LDA gives MnCo2Ni2 in C2/m (remark: doubtful: it includes the strain energy of another functional's geometry) an alloy formation enthalpy from the I4/m parent compounds MnNi4 and MnCo4 of 30.26 meV atom⁻¹.